Computed values

When triclinic Cd8Mg2SSeTe8 (P1) is calculated with PET-OMat-S+D3(BJ) (machine-learned potential), the B$_{0}$ is 41 GPa.

We ran HSE06 on a neutral vacancy on the gallium sublattice (V$_\text{Ga}$) (site 1 of 4) in Ga$_{7}$AsSb$_{6}$ (Imm2) (supercell of 28 atoms) and found that its calculated largest gap near E$_{F}$ is 0.428 eV and its calculated occupied-unoccupied gap is 0.000 eV.

We ran PBEsol on Nb$_{2}$W$_{6}$Mo$_{3}$ (C2/m) and found that its electronic DOS in a window of about ±0.4 eV centered on the Fermi energy is 0.496 states/eV per atom.

We ran optB88-vdW on the (11-20) surface of Hf$_{4}$AlC$_{2}$Te (P-6m2) (6.7 Å thin film) (remark: doubtful: it includes the strain energy of another functional's geometry) and found that its surface energy γ is 1.92 J/m².